{"compound": "N diffusion into the Al/Sc-terminated Al3Sc(111) surface", "system": "1.1 N/nm², most stable site at depth ≤ 2.15 Å → most stable site at 2.15–4.3 Å depth", "method": "BEEF-vdW + harmonic transition-state theory on rescaled rev-vdW-DF2 geometries and vibrations", "remark": "not checked against measurements", "log10 of the rate constant in s⁻¹ (200 °C)": -1.2, "log10 of the rate constant in s⁻¹ (300 °C)": 1.3, "log10 of the rate constant in s⁻¹ (400 °C)": 3.0}